DFT results

With r²SCAN, we obtain for α-GeTe (R3m) an elastic constant C33 of 31.0 GPa, an elastic constant C44 of 27.1 GPa and an elastic constant C66 of 35.5 GPa.